{"compound": "4H-carborundum", "system": "C–B complex (Cᵢ–B(Si)), 4H polytype, charge -1, on the Si site with 4 C at 1.88 to 1.89 Å, atom: B with 3 C at 1.48 to 1.61 Å, part of the defect", "method": "PBEsol ΔSCF on r²SCAN geometries", "remark": "such values missed their lab check, which had only other elements", "B 1s BE shift referenced to the boron-on-silicon defect with charge -1 [eV]": -0.58}